First-principles data

Within PBEsol, Na2O2Pt in Immm (+1.5% uniaxial strain parallel to [001]) is found to have an energy relative to the unstrained cell of 0.769 meV/atom and a uniaxial stress, positive in tension of 1.470 GPa. Cd4HgS2Te3 in Cm (biaxially strained by +1% in the (100) plane) was studied in MACE-MPA-0 (machine-learned potential), where its energy relative to the unstrained cell equals 1.176 meV/atom and its mean in-plane stress, positive in tension equals 0.583 GPa. Al4As7In4Sb in Pm (biaxially strained by +0.5% in the (001) plane) was studied in MACE-MPA-0 (machine-learned potential), where its energy relative to the unstrained cell equals 0.269 meV/atom and its mean in-plane stress, positive in tension equals 0.316 GPa. CSnZr2 MAX phase (biaxially strained by +1.5% in the (0001) plane) was studied in PET-OMat-S (machine-learned potential), where its energy relative to the unstrained cell equals 6.230 meV/atom and its mean in-plane stress, positive in tension equals 3.593 GPa.